First-principles data

formula	space group	case	method	remark	result
IrCoNi4Al6	I4mm	neutral Ni-on-Al antisite (next to 6 Al, 2 Co, 2 Ir and 4 Ni), 24-atom cell	GGA-PBEsol	-	DOS within ~0.4 eV of EF 0.601 states/eV per atom
Mn₂Fe₃Pd₃Ni₂	P4mm	Pt substituting for Ni (next to 4 Fe, 4 Mn and 4 Ni), 25% Pt-doped	GGA-PBEsol	not the ground state	DOS within ~0.4 eV of EF 0.891 states/eV per atom; spin polarisation of the electronic states near the Fermi level -40.79 %; net μ_spin per cell 36.43 μB; maximum site-projected spin moment 3.714 μB